Simulation summary

## CdAlBO4 [Pnma]
r2SCAN+rVV10 results
volume: 9.9 Å³ per atom

## Zr5CuSb3 [P63/mcm], (10-10) surface
RPBE results
remark: on (10−10), with the saddle 0.04 eV below the gas
activation barrier E_a for dissociating gaseous H2 on the surface, calculated with the RPBE functional: 0.00 eV